DFT results

formula, system, theory, remark, ¹⁷O QCC (C_Q) [MHz]
amorphous InGaZnO4 generated with a cooling rate of 270 K/ps, "O atom (bonded to 2 Ga and 1 Zn; 2.74 Å from the defect) at an O vacancy holding one H (charge -1; as H on metal; the missing O was bonded to 1 In, 1 Ga and 1 Zn; nearest metals Zn at 1.5 Å, Ga at 2.0 Å, In at 2.8 Å, In at 3.2 Å and Ga at 3.3 Å)", HSE06 on r2SCAN geometries, "such values missed their lab check; a learned potential made the glass; it may ionize in a larger cell; metals trap two of the electrons, and in HSE06 such forms are almost never as stable as charge +1", 6.06